Computed values

crystal; functional; remark; (ħω_p,a)² [eV²]; squared Drude plasma frequency (ħω_p)² along c [eV²]
platinum cobaltate delafossite; RPBE; not checked against measurements; 27.2; 0.0376